First-principles data

crystal	system	method	shortest bond from adsorbate B to surface Ta [Å]	shortest bond from adsorbate F to surface Ta [Å]	largest B-F bond length change upon adsorption [Å]
Ta(110) with adsorbed BF₃ and no other surface species or termination layer	undissociated, 0.81 molecules/nm²	r²SCAN+rVV10	2.46	2.28	0.112